Computed values

| formula | symmetry | system | method | remark | result |
|---|---|---|---|---|---|
| monoclinic zirconium dioxide | #14 | Cl substituting for O neighboring Al substituting for Zr | hybrid DFT (HSE06) | the host may rearrange around Al_Zr–Cl_O(+4); the host may rearrange around Al_Zr(+1); the host may rearrange around Cl_O(+3) | binding energy of the complex (Fermi level at the host's own trapped hole's level, positive means attraction) 2.04 eV |
| CuCdGaS3 | #8 | N substituting for S, Wyckoff position 2a (0.15, 0, 0.87) | r2SCAN with HSE06 band edges | further charges may be stable | unpaired electron number in the q = 0 state 1; unpaired electron number in the q = -1 state 0.00 |
| AuAsOS | #4 | O vacancy defect, Wyckoff position 2a (0.08, -0.08, 0.47) | r2SCAN with HSE06 band edges | further charges may be stable | 0–0 transition energy for electron capture starting from charge state +1 2.22 eV; Franck–Condon shift for electron capture at charge +1 0.32 eV; mean phonon energy ħω for electron capture at q = +1 51 meV; classical barrier for nonradiative electron capture in the +1 charge state 2.79 eV; luminescence band maximum for radiative capture of an electron by the defect with charge +1 1.90 eV; full width at half maximum of the emission band at room temperature for electron capture at charge +1 0.35 eV |
| tetragonal yttrium pyrogermanate | - | (001) surface plane, terminated by half a layer of Y2Ge2O2, with O beneath | DFT (r2SCAN) | - | occupied surface-state energy referenced to the valence band top 0.51 eV; tensile surface stress τ averaged over in-plane directions -1.3 N/m |
| Bi6SeO12 | #148 | O interstitial | r2SCAN with HSE06 band edges | further charges may be stable | full width at half maximum of the emission band at room temperature for electron capture at charge 0 0.57 eV |
| ordered Ti2Ga2.5Al0.5 | #83 | neutral Ga vacancy defect, 1a site (0, 0, 0), Ga-rich conditions | DFT (r2SCAN) | - | formation energy E_f 1.3 eV |
| Ta5S8 | #194 | (0001) surface plane, terminated by half a layer of Ta, with 4 S beneath | DFT (r2SCAN) | - | magnetization integrated within the sphere around each topmost Ta atom 1.05 μ_B |
| TiSnS3 | Pnma | (100) surface, ending in Sn over S, S, Ti and S | r2SCAN+rVV10 | - | specific surface energy 0.4 J/m2 |